CsCuBr₃ (space group I4/mmm, No. 139), +1.6% strain applied along the [001] axis by MACE-MPA-0 (machine-learned potential) → elastic strain energy 0.466 meV/atom, σ (uniaxial, tension positive) 0.270 GPa
hcp Cu (space group P6₃/mmc, No. 194), biaxially strained by +4.5% in the (0001) plane, cell otherwise fixed by MACE-MPA-0 (machine-learned potential) → elastic strain energy 40.70 meV/atom, average in-plane stress (tensile positive) 10.58 GPa
VNi (space group P4/mmm, No. 123), +0.5% strain applied along the [001] axis by MACE-MPA-0 (machine-learned potential) → elastic strain energy 0.243 meV/atom, σ (uniaxial, tension positive) 1.283 GPa
Ni2AgCu5 (space group C2/m), +2% biaxial strain in the (010) plane, other dimensions held by r2SCAN (remark: doubtful) → elastic strain energy 10.30 meV/atom, average in-plane stress (tensile positive) 6.565 GPa
Ti₄PtS₁₀ (space group C2/m, No. 12), +2% isotropic strain within the (001) plane by rev-vdW-DF2 → elastic strain energy 6.246 meV/atom, average in-plane stress (tensile positive) 2.765 GPa
CdTl₄P₄Se (space group R3m, No. 160), +1.2% strain applied along the [11̄00] axis by r2SCAN → elastic strain energy 0.778 meV/atom, σ (uniaxial, tension positive) 0.802 GPa
CuCoSnSe₄ (space group Imma, No. 74), +3% isotropic strain within the (001) plane by PET-OMAD-S (machine-learned potential) → elastic strain energy 11.45 meV/atom, average in-plane stress (tensile positive) 2.882 GPa
RbCdSbCl₆ (space group P312, No. 149), biaxially strained by +2.4% in the (0001) plane, cell otherwise fixed by PBEsol → elastic strain energy 4.295 meV/atom, average in-plane stress (tensile positive) 0.997 GPa
A15 Nb₃Au, +1.5% isotropic strain within the (111) plane by MACE-MPA-0 (machine-learned potential) → elastic strain energy 5.450 meV/atom, average in-plane stress (tensile positive) 3.234 GPa
YPtAlGe (space group Cmcm, No. 63), -3% isotropic strain within the (001) plane by PET-OMAD-S (machine-learned potential) → elastic strain energy 13.26 meV/atom, average in-plane stress (tensile positive) -4.045 GPa
C14H8Se2 (space group P21/c), +2% biaxial strain in the (100) plane, other dimensions held by rVV10 → elastic strain energy 0.748 meV/atom, average in-plane stress (tensile positive) 0.478 GPa
ZnN₆ (space group C2, No. 5), -3% isotropic strain within the (001) plane by PET-MAD-S 1.6+D3(BJ) (machine-learned potential) → elastic strain energy 4.072 meV/atom, average in-plane stress (tensile positive) -1.571 GPa